Computed values

Task: estimate the r²SCAN+rVV10 result for R-3m RbDyO2(10-14) on Pm-3m CsBr(110).
Answer: separation work 0.314 J m⁻², minimum distance across the interface d_min 3.10 Å and interface dipole potential step ΔV -0.473 eV

Q: What does r²SCAN+rVV10 give for P21/c TaON(100) covered by Pnnm FeP2(010)?
A: The separation work is 2.26 J m⁻², the minimum distance across the interface d_min is 2.04 Å and the interface dipole potential step ΔV is -0.429 eV.

Q: What does r²SCAN+rVV10 give for P63/mmc Ti(10-11) on Pm-3m ErMg(110)?
A: The separation work is 2.87 J m⁻², the minimum distance across the interface d_min is 2.90 Å and the ΔΦ (Ti relative to ErMg) is 0.113 eV.

Q: What does r²SCAN+rVV10 give for Fm-3m Cu(111) covered by Pnma NiSi(011)?
A: The separation work is 3.04 J m⁻², the minimum distance across the interface d_min is 2.20 Å and the ΔΦ (NiSi relative to Cu) is -0.170 eV.

Q: What does r²SCAN+rVV10 give for Cmcm ScSi(010) on I4/mcm Co2B(110)?
A: The separation work is 3.85 J m⁻², the minimum distance across the interface d_min is 2.40 Å and the ΔΦ (ScSi relative to Co2B) is -2.11 eV.

Task: estimate the r²SCAN+rVV10 result for Fm-3m RbF(100) on P-4m2 AlInP2(001) [zincblende (100)].
Answer: separation work 0.566 J m⁻², minimum distance across the interface d_min 2.27 Å and interface dipole potential step ΔV -2.05 eV

Task: estimate the r²SCAN+rVV10 result for Fm-3m NbN(100) covered by P-62m Pd2Si(10-10).
Answer: separation work 2.13 J m⁻², minimum distance across the interface d_min 2.18 Å and ΔΦ (Pd2Si relative to NbN) 1.55 eV

Q: What does r²SCAN+rVV10 give for Fd-3m YNi2(111) on Fm-3m Al(111), fit 2?
A: The separation work is 2.90 J m⁻², the minimum distance across the interface d_min is 2.49 Å and the ΔΦ (YNi2 relative to Al) is -0.348 eV.

Q: What does r²SCAN+rVV10 give for I-42d CuInSe2(101) covered by C2/c Ta2O5(110), lattice match 2?
A: The separation work is 0.728 J m⁻², the minimum distance across the interface d_min is 2.07 Å and the interface dipole potential step ΔV is -0.879 eV.

Q: What does r²SCAN+rVV10 give for P-6m2 NbN(10-11) on P42/mnm CoF2(100), fit 3 (remark: this method failed a lab check: work of separation)?
A: The separation work is 2.43 J m⁻².

Q: What does r²SCAN+rVV10 give for P42/mnm Bi2MgO6(110) covered by Fm-3m NaCl(110)?
A: The separation work is 0.674 J m⁻², the minimum distance across the interface d_min is 2.37 Å and the interface dipole potential step ΔV is -1.28 eV.

Q: What does r²SCAN+rVV10 give for P-1 HfZrO4(001) [baddeleyite (001)] covered by Pm-3m PdCu3(100) (remark: this method failed a lab check: work of separation)?
A: The separation work is 1.44 J m⁻².